Computed values

Crystal & Method & Remark & Theoretical insulator bandgap E_g [eV] \\
\hline
amorphous BeHfO3 on GaN & dielectric-dependent PBE0 & a learned potential made the glass & 6.545 \\
a-Hf0.9Ba0.1O1.9/Si interface & dielectric-dependent PBE0 & a learned potential made the glass; this method failed its lab check & 6.055 \\
a-Si0.9Sc0.1O1.95/GaN interface & dielectric-dependent PBE0 & a learned potential made the glass & 9.126 \\
amorphous Sr0.6Hf0.4O1.4 on GaN & dielectric-dependent PBE0 & a learned potential made the glass & 5.570 \\
a-Nb0.6Ti0.4O2.3/4H-SiC interface & dielectric-dependent PBE0 & a learned potential made the glass & 4.871 \\
a-ZrO1.45N0.36/SiGe interface & dielectric-dependent PBE0 & a learned potential made the glass; this method failed its lab check & 4.139 \\
amorphous Hf0.9Sr0.1O1.9 on monolayer MoS2 & dielectric-dependent PBE0 & a learned potential made the glass; this method failed its lab check & 6.129 \\
amorphous Al0.9Si0.1O0.34N0.8 on 4H-SiC & dielectric-dependent PBE0 & a learned potential made the glass & 4.519 \\
a-Al0.7Zr0.3O1.2N0.3/Ge interface & dielectric-dependent PBE0 & a learned potential made the glass; this method failed its lab check & 5.180 \\
a-Pr0.6Ti0.4O1.03N0.44/GaN interface & dielectric-dependent PBE0 & a learned potential made the glass; 4f levels left out & 3.885 \\
amorphous Si0.9Nb0.1O2.05 on GaN & dielectric-dependent PBE0 & a learned potential made the glass & 8.610 \\
a-Si0.9Lu0.1O1.95/GaN interface & dielectric-dependent PBE0 & a learned potential made the glass & 8.907 \\
a-Sr0.7Hf0.3O1.3/Si interface & dielectric-dependent PBE0 & a learned potential made the glass; this method failed its lab check & 5.323 \\
a-Dy0.8Zn0.2O1.4/InP interface & dielectric-dependent PBE0 & a learned potential made the glass; this method failed its lab check; 4f levels left out & 5.090 \\
a-Pr0.7Ba0.3O0.82N0.35/GaN interface & dielectric-dependent PBE0 & a learned potential made the glass; 4f levels left out & 2.498 \\
a-Sc0.5Tb0.5O1.09N0.27/InP interface & dielectric-dependent PBE0 & a learned potential made the glass; this method failed its lab check; 4f levels left out & 4.072 \\